Simulation summary

Crystal & Symmetry & System & Method & Remark & Result \\
\hline
Ag$_2$InGaSe$_2$Te$_2$ (1 0 0) surface & C2 & 9.3-Å-thick slab & DFT-PBEsol & doubtful: the cells may differ in a second way, such as a distortion that only some of them made, so their differences needn't come from the stated change & surface energy 0.44 J/m2 \\
alpha-cristobalite GeO2 & P41212 & (001) surface, 9.0 Å film & DFT-PBEsol & - & surface energy 1.55 J/m2 \\
TaMn$_5$Al$_4$ intermetallic & P4/mmm & (1 0 1) facet, 11.7-Å-thick slab & DFT (r2SCAN) & - & magnetic moment 1.52 μB/atom \\
TaPd3 & P63/mmc & (10-11) surface, 13.2 Å film & GAM & doubtful: it includes the strain energy of another functional's geometry & surface energy 1.98 J/m2 \\